Within LDA, SrTiO3 perovskite ((111) film at +3% biaxial strain, space group Cc, pseudocubic axes a ≤ b ≤ c) (remark: not checked against measurements) is found to have a lattice constant a of 3.909 Å, a lattice constant b of 3.909 Å, a lattice constant c of 3.910 Å, a volume per formula unit of 59.67 Å³, a mean bond angle at the anions that join octahedra of 169.6 degrees and a largest deviation of a cell angle from 90° of 1.8 degrees.